According to r²SCAN+rVV10, one Ti atom adsorbed on the Ru(0001) slab with an applied equibiaxial tensile strain of 3% has a closest Ru separation at the energetically most favourable adsorption site of 2.37 Å, a h_ad at the global-minimum site (zero at the clean surface's outermost atom) of 1.69 Å, a Bader charge in the most favourable adsorption site of 1.10 e and an adatom local spin magnetic moment, magnitude, by Hirshfeld analysis at the energetically most favourable site of 0.01 μB.